{"formula": "(110) V₃Mo surface", "sg": "No. 63", "case": "film 9.8 angstroms in thickness", "xc": "GGA-PBEsol", "WF [eV]": 4.14}
{"formula": "Pt5Cu6Zn", "sg": "Immm", "case": "(001) surface, 11.4 Å film", "xc": "GGA-PBEsol", "WF [eV]": 5.28}
{"formula": "SiGeSb₂Se₆", "sg": "No. 146", "xc": "rev-vdW-DF2", "atomic volume [Å3/atom]": 26.6}
{"formula": "(100) Au₃Sn₄ surface", "sg": "No. 12", "case": "film 7.5 angstroms in thickness", "xc": "GGA-PBEsol", "surface energy [J m-2]": 0.85}
{"formula": "CaLaPTe", "sg": "No. 160", "case": "neutral La(Ca) center, 28-atom supercell", "xc": "r²SCAN", "average outward displacement of the defect's nearest neighbors [Å]": 0.003, "max. displacement of host atoms [Å]": 0.045}
{"formula": "Hf₂ZrTi₃N₆", "sg": "No. 8", "case": "Bi(Ti) center (site 3 of 3), with 16.7% bismuth", "xc": "r²SCAN", "density of states within about 0.4 eV of the Fermi energy [states/eV per atom]": 0.371}
{"formula": "Sc₁₀FeRu", "sg": "No. 2", "xc": "BEEF-vdW", "E_form [eV per atom]": -0.13}
{"formula": "Ag2MnF6", "sg": "C2/m", "xc": "HSE06", "remark": "doubtful", "calculated maximum bandgap in the neighbourhood of the Fermi energy [eV]": 3.320, "calculated ε(lowest unoccupied) − ε(highest occupied) [eV]": 3.320, "maximum local spin moment [μB]": 2.694}
{"formula": "La₃Ni₃Ge₂", "sg": "No. 63", "xc": "GGA-PBEsol", "wavenumber of the lowest-lying optical phonon at the Brillouin zone centre (negative if imaginary) [cm-1]": 28.17}
{"formula": "Ca₃Au₂Zn₂Sb₄", "sg": "No. 164", "case": "Ba(Ca) center (12-fold site), substitution level 1/9", "xc": "HSE06", "remark": "doubtful: it includes the strain energy of another functional's geometry", "substitution energy E_sub [eV]": -0.32}
{"formula": "Ag₂S", "sg": "No. 63", "xc": "GGA-PBEsol", "lattice constant a [Å]": 4.646, "b-axis lattice constant [Å]": 6.948, "cell length c [Å]": 7.226}
{"formula": "(101̄1) SrCa₈Bi₆ surface", "sg": "No. 148", "case": "film 14.8 angstroms in thickness", "xc": "r²SCAN", "remark": "doubtful: it includes the strain energy of another functional's geometry", "surface energy [J m-2]": 0.63}
{"formula": "PtPdS4", "sg": "C2/m", "xc": "r2SCAN+D3(BJ)", "E_form [eV per atom]": -0.40}
{"formula": "Cd3HgAs8", "sg": "C222", "xc": "PET-OMat-S (machine-learned potential)", "ω_max(Γ) of the simulation cell [cm-1]": 243.2, "enthalpy of mixing ΔH_mix from the I4122 end members CdAs₂ and HgAs₂ [meV per atom]": 2.553}
{"formula": "Mg₄CdZnO₆", "sg": "No. 12", "case": "neutral Cd(Zn) center, 48-atom supercell, elemental reference states", "xc": "GGA-PBEsol", "formation energy [eV]": 0.77}
{"formula": "Fr₂NaAlCl₆", "sg": "No. 225", "case": "Pb(Na) center, substitution level 1/4", "xc": "LDA", "remark": "doubtful: it includes the strain energy of another functional's geometry", "substitution energy E_sub [eV]": 4.04}